Calculated properties

Ca2Sn3O8 (C2/m) was studied in r²SCAN for the defects, against the other code's G0W0 band edges, where its p-type doping limit above G0W0's valence-band top equals 2.01 eV and its n-type doping limit below G0W0's conduction-band bottom equals -0.31 eV.
the sodium indium oxide NaInO2 (#166) was studied in r²SCAN+rVV10 for the defects, against the other code's G0W0 band edges, where its p-type doping limit above G0W0's valence-band top equals 1.29 eV and its n-type doping limit below G0W0's conduction-band bottom equals -0.58 eV.